| formula | space group | functional | density of states within about 0.4 eV of the Fermi level [states/eV per atom] |
|---|---|---|---|
| Hf2 N6 Nb1 Ti3 | P-3m1, no. 164 | r²SCAN+rVV10 | 0.400 |
| Sb2 Sr1 | P2_1/m, no. 11 | AM05 | 0.317 |